Simulation summary

Q: What does RPBE give for a 5-atom Pt cluster on Ru(0001), with a quarter layer of O in hcp hollows (2×2) (lowest form found, unreacted with the surface) (remark: the same calculation in r2SCAN+rVV10 missed its lab check; a larger cell may hold a lower, longer shape; rests on an intact structure that is metastable against reacting with the surface)?
A: The binding energy per atom against isolated adatoms (positive if bound) is 0.23 eV, the energy to detach one atom as an isolated adatom is 0.12 eV, the energy per atom relative to the bulk metal is 0.68 eV, the binding energy per atom against free atoms (positive if bound) is 4.15 eV and the energy to split into adsorbed clusters of 3 and 2 atoms is 0.51 eV.